Computed values

| compound | space group | system | theory | result |
|---|---|---|---|---|
| Mo4S2Te5Se | Pm, #6 | - | r²SCAN+rVV10+SOC | effective mass of electrons 0.60 m₀ |
| V-Pd compound VPd3 | P6_3/mmc, #194 | (0001)-oriented surface, d_slab = 6.6 Å | r²SCAN | computed band-gap energy 0.0 eV |
| MnFe2PtNi12 | I4/mmm | - | r²SCAN | density of electronic states g(E) within roughly 0.4 eV on either side of the Fermi level 0.723 states/eV per atom; spin polarization ratio near the Fermi energy -57.91 %; highest spin moment of any atom 3.782 μB |
| Tl2HSBr | - | (100) film, about 12 Å thick (on the ordered crystal's own axes), with Cs for the outermost Tl | PBEsol | electron affinity χ 2.2 eV |
| CaAuAl | Pnma | neutral Ca-on-Au antisite, 24-atom cell | r²SCAN+SOC | density of electronic states g(E) within roughly 0.4 eV on either side of the Fermi level 0.449 states/eV per atom |
| indium gallium selenide (InGaSe2) | P3m1, #156 | nanosheet, 2 monolayers | LDA | effective mass of electrons 0.14 m₀ |
| GaAlBAs2P | C2, #5 | - | r²SCAN | formation energy -0.3 eV per atom |
| Sr2IrNi | R3m | Pd substituting for Ir, 1 in 7 | MS0 | density of electronic states g(E) within roughly 0.4 eV on either side of the Fermi level 1.035 states/eV per atom |